Calculated properties

[DFT (r2SCAN)] La3SnN (Pm-3m), (211) surface: E_surf = 0.94 J m-2
[DFT (r2SCAN)] Zr3SiO (Cmcm), (131) surface: E_surf = 1.81 J m-2